Relaxed structures from a DFT study of Cd on In's site at the P core of the 90° Shockley partial in InP (F-43m)

They can include metastable forms and reference structures, such as a clean host or a free molecule. Learned potentials proposed many of the starting structures, and made any amorphous part.

The defect in the dipole's cell (CdIn287P288, charge -1), relaxed in r2SCAN:
576
Lattice="20.4103 -20.5032 0.021 22.9027 20.5032 -0.0398 0 0 16.707" pbc="T T T"
P 16.275 -14.099 0.013
In 18.693 -13.244 0.011
P 11.415 -10.659 0.021
P 21.136 -7.265 0.002
P 28.299 -7.271 -0.001
In 8.95 -6.363 0.017
In 23.545 -6.401 -0.001
In 30.699 -6.439 0.021
P 30.771 -3.877 0.005
P 37.687 -3.925 0.008
P 8.851 -3.809 0.015
P 23.694 -3.839 -0.006
In 3.962 -2.977 0.007
In 18.93 -2.986 -0.004
In 1.108 0.427 0.002
In 8.184 0.407 0.034
P 36.87 2.928 0
P 22.074 2.99 -0.012
In 39.283 3.837 -0.016
In 17.379 3.901 -0.006
In 24.492 3.865 -0.014
P 17.443 6.443 0.003
P 24.602 6.42 -0.007
P 31.885 6.36 0.038
In 19.834 7.284 -0.005
In 27.023 7.266 0
In 34.308 7.259 -0.006
P 12.648 9.789 -0.016
P 19.841 9.834 0.004
P 27.054 9.827 -0.006
In 15.042 10.629 0.031
In 22.237 10.694 -0.01
In 29.474 10.686 0.009
P 22.183 13.249 -0.016
P 29.44 13.249 -0.014
In 17.39 14.035 -0.001
In 24.586 14.106 -0.021
In 19.632 17.5 -0.024
P 3.535 -0.44 0.065
In 31.877 3.777 0.116
P 15.006 13.175 0.086
In 14.546 0.594 0.195
In 33.171 -3.093 0.277
P 33.896 -0.634 0.86
In 12.056 0.596 1.462
P 35.935 -0.604 1.744
P 12.754 -3.716 1.928
In 12.673 -6.295 2.03
P 30.044 -0.5 2.005
In 25.391 0.445 1.989
P 11.426 3.039 2.012
In 6.752 3.895 2.032
In 13.788 3.942 2.046
In 9.064 7.28 2.028
In 23.22 17.512 2.049
P 22.848 20.056 2.041
P 17.613 -17.515 2.104
In 20.017 -16.656 2.1
P 19.909 -14.098 2.095
P 27.081 -14.061 2.066
In 15.028 -13.265 2.104
In 22.314 -13.245 2.091
P 15.036 -10.682 2.094
P 22.284 -10.686 2.088
P 29.448 -10.682 2.075
In 31.859 -9.9 2.087
In 10.216 -9.759 2.117
In 17.463 -9.824 2.096
In 24.683 -9.824 2.088
P 31.846 -7.363 2.091
P 17.518 -7.256 2.099
P 24.719 -7.268 2.085
P 10.231 -7.172 2.103
In 19.944 -6.405 2.092
In 27.119 -6.424 2.083
P 27.225 -3.866 2.074
P 5.222 -3.815 2.108
P 20.1 -3.843 2.096
In 36.504 -3.088 2.103
In 22.524 -2.968 2.078
In 29.623 -3.04 2.092
In 7.644 -2.912 2.142
In 15.28 -2.927 2.058
P 15.908 -0.44 2.116
P 22.949 -0.427 2.056
In 4.781 0.43 2.132
In 18.281 0.425 2.106
In 40.841 0.43 2.076
P 4.389 2.977 2.072
P 18.509 2.982 2.081
P 25.712 2.992 2.061
In 35.567 3.728 2.106
In 28.17 3.823 2.071
In 20.901 3.855 2.082
P 35.504 6.332 2.064
P 21.007 6.411 2.085
P 28.247 6.392 2.081
P 13.842 6.475 2.08
In 30.683 7.237 2.134
In 16.246 7.264 2.092
In 23.407 7.281 2.083
P 16.246 9.808 2.114
P 23.438 9.839 2.082
P 30.707 9.821 2.097
In 18.634 10.669 2.094
In 25.848 10.699 2.082
P 18.582 13.218 2.097
P 25.811 13.26 2.072
In 20.969 14.087 2.075
In 28.227 14.129 2.078
P 20.838 16.635 2.058
In 34.226 -6.531 2.221
P 33.043 2.884 2.249
P 7.237 -0.374 2.252
P 34.165 -3.998 2.4
In 32.359 0.411 2.631
P 12.32 -0.417 3.854
In 28.832 0.43 4.037
Cd 37.093 0.442 3.975
In 11.644 -2.882 4.088
P 39.569 -0.453 4.069
P 26.446 -0.439 4.129
P 14.925 2.973 4.119
P 7.875 3.106 4.142
In 39.247 3.836 4.136
In 10.266 3.939 4.111
P 10.257 6.481 4.118
P 24.435 16.649 4.144
In 19.648 17.548 4.135
P 21.223 -17.523 4.183
In 23.62 -16.664 4.184
P 16.28 -14.096 4.182
P 23.504 -14.108 4.179
In 25.898 -13.254 4.172
In 18.694 -13.245 4.181
P 11.42 -10.674 4.196
P 18.679 -10.683 4.178
P 25.853 -10.701 4.174
In 28.25 -9.874 4.168
In 13.834 -9.765 4.173
In 21.091 -9.831 4.176
P 21.141 -7.271 4.174
P 28.249 -7.332 4.173
P 13.861 -7.179 4.152
In 30.662 -6.592 4.184
In 16.311 -6.364 4.183
In 23.545 -6.403 4.171
In 9.03 -6.233 4.195
P 30.644 -4.07 4.163
P 37.701 -3.88 4.202
P 16.432 -3.8 4.189
P 23.687 -3.846 4.166
P 9.066 -3.627 4.2
In 3.934 -2.989 4.186
In 18.9 -2.965 4.177
In 26.093 -2.986 4.16
P 3.538 -0.447 4.176
P 19.364 -0.434 4.234
In 1.128 0.426 4.154
In 14.717 0.401 4.192
In 21.794 0.437 4.175
P 29.362 2.948 4.182
P 22.09 2.988 4.164
P 36.837 2.978 4.16
In 17.313 3.831 4.161
In 24.508 3.857 4.153
P 31.884 6.347 4.243
P 17.409 6.389 4.179
P 24.619 6.42 4.164
In 34.316 7.239 4.166
In 12.654 7.289 4.167
In 19.804 7.252 4.171
In 27.039 7.281 4.165
P 12.643 9.828 4.173
P 19.828 9.806 4.176
P 27.081 9.851 4.165
In 15.051 10.62 4.209
In 22.223 10.679 4.17
In 29.504 10.734 4.175
P 22.173 13.233 4.164
P 29.509 13.316 4.16
In 17.389 14.076 4.185
In 24.573 14.096 4.158
In 31.866 3.761 4.337
P 15.028 13.157 4.261
In 8.358 0.587 4.381
In 32.933 -3.12 4.481
P 32.258 -0.63 5.12
In 10.844 0.589 5.651
P 30.179 -0.633 5.943
P 36.135 -0.489 6.13
In 40.813 0.417 6.125
In 29.589 -3.126 6.236
In 25.361 0.46 6.245
P 11.432 3.038 6.175
In 20.892 3.841 6.247
In 13.822 3.857 6.222
In 28.135 3.855 6.243
P 13.836 6.414 6.237
In 9.065 7.275 6.22
P 25.802 13.243 6.244
In 28.216 14.107 6.241
P 20.833 16.646 6.228
In 23.217 17.525 6.231
P 22.856 20.073 6.204
P 17.592 -17.524 6.257
In 20.003 -16.669 6.267
P 19.9 -14.106 6.27
P 27.081 -14.066 6.274
In 22.306 -13.255 6.269
In 15.069 -13.222 6.267
P 15.052 -10.652 6.258
P 22.277 -10.694 6.267
P 29.449 -10.681 6.259
In 31.854 -9.877 6.287
In 10.218 -9.763 6.282
In 17.478 -9.814 6.264
In 24.675 -9.831 6.259
P 17.53 -7.253 6.257
P 24.708 -7.276 6.262
P 31.845 -7.339 6.297
P 10.231 -7.175 6.28
In 27.11 -6.45 6.263
In 19.954 -6.404 6.261
In 12.671 -6.297 6.264
P 27.194 -3.897 6.259
P 5.201 -3.844 6.264
P 20.106 -3.848 6.254
P 12.742 -3.713 6.27
In 22.529 -2.976 6.256
In 36.501 -3.01 6.281
In 7.611 -2.919 6.265
In 15.248 -2.911 6.3
P 6.991 -0.432 6.315
P 22.955 -0.438 6.261
In 4.62 0.423 6.299
In 18.122 0.432 6.307
P 4.38 2.982 6.259
P 18.486 2.977 6.254
P 25.693 3.005 6.252
In 6.753 3.886 6.257
In 35.651 3.851 6.256
P 21.001 6.401 6.257
P 28.236 6.416 6.262
P 35.551 6.417 6.264
In 16.231 7.246 6.268
In 23.405 7.267 6.25
In 30.671 7.264 6.305
P 16.242 9.794 6.294
P 23.434 9.827 6.255
P 30.703 9.84 6.271
In 18.633 10.655 6.262
In 25.845 10.684 6.252
P 18.588 13.204 6.26
In 20.969 14.095 6.25
In 34.237 -6.524 6.363
P 15.661 -0.375 6.416
P 33.228 2.931 6.434
P 34.193 -3.986 6.48
In 33.878 0.446 6.815
P 10.574 -0.434 8.028
In 29.136 0.436 8.183
In 37.346 0.386 8.155
In 25.892 -13.203 8.346
P 25.873 -10.653 8.349
In 28.277 -9.821 8.345
P 13.894 -7.227 8.329
P 16.485 -3.841 8.345
P 23.696 -3.838 8.347
In 18.93 -2.986 8.349
In 26.103 -2.96 8.34
In 11.27 -2.902 8.26
P 19.366 -0.452 8.344
P 26.645 -0.432 8.257
P 39.746 -0.45 8.279
In 21.769 0.442 8.328
P 36.87 2.931 8.342
P 7.932 2.983 8.323
P 22.074 2.99 8.341
P 29.395 2.978 8.309
P 15.004 3.106 8.334
In 39.284 3.84 8.319
In 10.293 3.893 8.274
In 17.379 3.901 8.347
In 24.491 3.866 8.338
P 10.254 6.441 8.3
P 24.601 6.421 8.346
In 12.656 7.248 8.324
In 19.833 7.285 8.347
In 34.307 7.259 8.35
P 12.648 9.789 8.337
P 27.054 9.828 8.348
In 22.237 10.694 8.344
P 22.182 13.249 8.34
P 29.44 13.249 8.34
In 17.392 14.032 8.347
In 24.585 14.106 8.333
P 24.455 16.661 8.318
In 19.633 17.5 8.319
P 21.214 -17.521 8.358
In 23.61 -16.66 8.362
P 16.276 -14.097 8.36
P 23.509 -14.099 8.357
In 18.694 -13.243 8.359
P 11.415 -10.659 8.38
P 18.673 -10.679 8.358
In 13.843 -9.798 8.353
In 21.088 -9.826 8.355
P 21.137 -7.264 8.355
P 28.304 -7.266 8.353
In 8.95 -6.363 8.37
In 16.334 -6.395 8.35
In 23.546 -6.4 8.352
In 30.705 -6.43 8.373
P 30.785 -3.865 8.361
P 37.689 -3.93 8.35
P 8.851 -3.808 8.369
In 3.962 -2.977 8.362
P 3.535 -0.44 8.425
In 1.108 0.427 8.36
In 8.184 0.407 8.388
P 17.443 6.443 8.356
P 31.885 6.36 8.393
In 27.023 7.267 8.352
P 19.841 9.835 8.354
In 15.043 10.627 8.382
In 29.474 10.686 8.361
P 15.006 13.173 8.437
In 14.546 0.594 8.548
In 31.878 3.776 8.458
In 33.192 -3.082 8.636
P 33.931 -0.615 9.268
In 12.056 0.596 9.815
P 36.002 -0.629 10.107
P 12.754 -3.716 10.282
In 25.391 0.445 10.34
P 17.62 -17.508 10.444
In 20.029 -16.652 10.449
P 19.909 -14.096 10.446
P 27.081 -14.06 10.42
In 22.315 -13.244 10.444
P 15.035 -10.687 10.447
P 22.284 -10.686 10.441
P 29.448 -10.681 10.429
In 31.859 -9.901 10.439
In 17.462 -9.827 10.448
In 24.683 -9.823 10.441
P 31.845 -7.363 10.444
P 24.72 -7.267 10.438
In 19.943 -6.406 10.445
In 27.121 -6.423 10.436
In 12.673 -6.295 10.384
P 27.227 -3.864 10.427
P 20.099 -3.845 10.449
In 22.524 -2.968 10.431
In 29.625 -3.038 10.443
In 15.28 -2.927 10.412
P 30.049 -0.497 10.355
P 22.949 -0.428 10.409
In 40.84 0.444 10.392
P 4.39 2.978 10.425
P 11.426 3.039 10.365
P 18.509 2.983 10.435
P 25.711 2.993 10.414
In 35.551 3.718 10.426
In 28.168 3.824 10.423
In 6.753 3.895 10.385
In 13.788 3.941 10.399
In 20.901 3.855 10.435
P 35.505 6.319 10.424
P 21.006 6.412 10.437
P 28.245 6.392 10.434
P 13.842 6.475 10.433
In 9.064 7.28 10.381
In 16.247 7.263 10.445
In 23.407 7.281 10.437
P 23.437 9.839 10.436
P 30.706 9.823 10.45
In 18.636 10.664 10.446
In 25.848 10.699 10.435
P 18.584 13.214 10.447
P 25.811 13.26 10.426
In 20.969 14.089 10.429
In 28.227 14.129 10.431
P 20.834 16.643 10.411
In 23.22 17.512 10.404
P 22.839 20.058 10.403
In 15.029 -13.27 10.45
In 10.215 -9.758 10.472
P 17.517 -7.258 10.452
P 10.23 -7.171 10.458
P 5.222 -3.815 10.462
In 36.517 -3.139 10.456
In 7.645 -2.912 10.495
P 15.908 -0.44 10.469
In 4.782 0.431 10.488
In 18.281 0.426 10.459
In 30.68 7.24 10.484
P 16.246 9.807 10.466
In 34.228 -6.542 10.572
P 7.237 -0.374 10.607
P 33.034 2.884 10.604
P 34.168 -4.007 10.757
In 32.355 0.413 11.004
P 12.321 -0.417 12.207
In 37.077 0.425 12.345
In 11.644 -2.882 12.441
P 39.561 -0.436 12.415
In 28.83 0.429 12.387
P 21.225 -17.519 12.537
In 23.624 -16.662 12.538
P 16.273 -14.107 12.535
P 23.504 -14.107 12.533
In 18.693 -13.251 12.534
In 25.898 -13.253 12.525
P 11.42 -10.677 12.549
P 18.675 -10.689 12.531
P 25.852 -10.7 12.527
In 28.25 -9.874 12.521
In 13.834 -9.769 12.527
In 21.088 -9.834 12.53
P 21.139 -7.274 12.527
P 28.248 -7.332 12.526
P 13.86 -7.182 12.505
In 30.661 -6.595 12.538
In 16.311 -6.366 12.536
In 23.543 -6.405 12.524
In 9.029 -6.232 12.548
P 30.641 -4.072 12.515
P 16.432 -3.802 12.543
P 23.685 -3.848 12.518
In 3.935 -2.988 12.54
In 18.899 -2.966 12.53
In 26.091 -2.986 12.512
P 3.535 -0.446 12.53
P 26.445 -0.44 12.48
In 1.127 0.432 12.509
In 14.717 0.401 12.546
In 21.794 0.437 12.528
P 29.359 2.948 12.535
P 14.925 2.973 12.472
P 22.089 2.988 12.517
P 36.846 2.971 12.504
P 7.875 3.106 12.495
In 17.313 3.831 12.515
In 39.286 3.833 12.487
In 10.266 3.939 12.464
In 24.508 3.856 12.506
P 17.41 6.389 12.532
P 24.618 6.419 12.517
P 10.257 6.481 12.472
In 34.312 7.236 12.519
In 12.654 7.287 12.521
In 19.804 7.251 12.525
In 27.038 7.281 12.519
P 12.642 9.826 12.526
P 19.828 9.806 12.53
P 27.081 9.85 12.518
In 22.223 10.68 12.524
In 29.503 10.734 12.529
P 22.173 13.236 12.518
P 29.509 13.316 12.513
In 17.394 14.046 12.542
In 24.574 14.095 12.512
P 24.435 16.65 12.498
In 19.634 17.528 12.489
P 37.7 -3.904 12.562
P 9.066 -3.626 12.553
P 19.364 -0.434 12.587
P 31.879 6.354 12.596
In 15.052 10.613 12.563
P 15.027 13.149 12.615
In 8.361 0.588 12.735
In 31.856 3.773 12.686
In 32.93 -3.129 12.835
P 32.245 -0.64 13.469
In 10.846 0.589 14.005
P 30.17 -0.636 14.298
P 36.118 -0.501 14.485
In 40.803 0.429 14.516
P 11.432 3.038 14.528
P 17.595 -17.519 14.621
In 20.012 -16.666 14.624
P 19.898 -14.106 14.626
P 27.081 -14.067 14.627
In 22.306 -13.255 14.623
In 15.071 -13.228 14.627
P 15.051 -10.658 14.611
P 22.275 -10.694 14.621
P 29.449 -10.683 14.613
In 31.853 -9.88 14.64
In 10.217 -9.762 14.634
In 17.477 -9.817 14.619
In 24.673 -9.833 14.613
P 17.529 -7.256 14.61
P 24.705 -7.278 14.615
P 10.23 -7.175 14.632
In 27.107 -6.453 14.617
In 19.953 -6.406 14.614
In 12.671 -6.298 14.617
P 27.187 -3.899 14.611
P 5.202 -3.844 14.617
P 20.106 -3.85 14.608
P 12.742 -3.713 14.623
In 29.581 -3.131 14.589
In 22.529 -2.977 14.609
In 36.505 -3.045 14.636
In 7.612 -2.919 14.618
P 22.954 -0.439 14.614
In 25.36 0.46 14.598
P 4.38 2.983 14.613
P 18.486 2.977 14.608
P 25.692 3.004 14.606
In 20.892 3.841 14.601
In 35.642 3.839 14.642
In 6.753 3.886 14.611
In 13.822 3.857 14.575
In 28.134 3.854 14.598
P 13.836 6.414 14.591
P 21.001 6.401 14.611
P 28.234 6.415 14.616
P 35.554 6.403 14.61
In 16.231 7.246 14.623
In 9.065 7.274 14.573
In 23.405 7.267 14.604
P 16.242 9.793 14.65
P 23.434 9.826 14.608
P 30.701 9.842 14.624
In 18.634 10.651 14.619
In 25.845 10.683 14.606
P 18.591 13.2 14.622
P 25.803 13.242 14.597
In 20.969 14.098 14.604
In 28.216 14.106 14.595
P 20.829 16.655 14.584
In 23.217 17.524 14.584
P 22.842 20.073 14.551
P 31.844 -7.341 14.65
In 34.237 -6.532 14.718
In 15.249 -2.911 14.653
P 6.993 -0.431 14.667
In 4.623 0.425 14.651
In 18.122 0.431 14.66
In 30.667 7.267 14.662
P 34.188 -3.992 14.833
P 15.661 -0.375 14.769
P 33.217 2.938 14.781
In 33.833 0.455 15.162
P 10.575 -0.434 16.382
In 29.131 0.433 16.544
In 11.27 -2.902 16.613
P 26.642 -0.434 16.611
In 37.329 0.377 16.554
In 10.293 3.893 16.628
P 21.213 -17.521 16.715
In 23.609 -16.661 16.717
P 23.508 -14.1 16.711
In 25.891 -13.205 16.7
P 18.672 -10.68 16.712
P 25.87 -10.656 16.702
In 13.843 -9.798 16.707
In 21.087 -9.827 16.71
In 28.275 -9.825 16.698
P 13.894 -7.227 16.681
In 16.335 -6.395 16.703
P 16.485 -3.841 16.698
In 26.102 -2.962 16.695
P 19.366 -0.452 16.697
P 39.735 -0.45 16.651
In 21.769 0.441 16.682
P 7.932 2.982 16.677
P 29.395 2.976 16.663
P 15.003 3.106 16.687
P 10.254 6.441 16.654
In 12.656 7.248 16.678
P 24.455 16.661 16.669
